1. rutile MgF2, Se-for-F substitution (SeF): DD-RSH-CAM distance between Se and its nearest neighbor Mg in the -1 charge state 2.34 Å, selenium displacement from the lattice site in the -1 charge state 0.64 Å